Simulation summary

According to LDA, SnSSe over ZrSe₂ (Se, Sn and S planes from the bottom up) under AbC AcB-to-AbC BaC sliding (stacking listed bottom to top, anions in uppercase, layers strained to a common in-plane lattice constant) (remark: not checked against measurements; rough, as the gap is nearly or fully closed) has a change in the electrostatic potential step (vacuum above minus below) of -180.6 mV, a switchable 2D polarization (half the magnitude of the change in the vertical dipole per area) of 0.800 pC/m, a sliding barrier (out of AbC AcB stacking) of 33.76 meV per unit cell, a sliding barrier per area (out of AbC AcB stacking) of 2.844 meV/Å², a sliding barrier (out of AbC BaC stacking) of 3.71 meV per unit cell and a peak interlayer shear stress (out of AbC AcB stacking) of 545 MPa. According to optB86b-vdW, a bilayer of GaSe-type Ga2SeTe (Te-Ga-Ga-Se from the bottom) on SnSe2 sliding from AbC AbbA to AbC BccB stacking (sites lettered from the bottom, anions in capitals, strained to a common lattice) (remark: not checked against measurements; rough, as the gap is nearly or fully closed) has a change in the electrostatic potential step (vacuum above minus below) of 76.6 mV and a switchable 2D polarization (half the magnitude of the change in the vertical dipole per area) of 0.339 pC/m. At the HSE06-D3(BJ) on r2SCAN+rVV10 geometries level, a bilayer of GaSe-type GaInSe2 (Se-Ga-In-Se from the bottom) sliding from AbbA BaaB to AbbA CbbC stacking (stacking order: bottom → top, anions: uppercase) (remark: not checked against measurements) shows a change in the electrostatic potential step (vacuum above minus below) of -6.7 mV and a switchable 2D polarization (half the magnitude of the change in the vertical dipole per area) of 0.030 pC/m.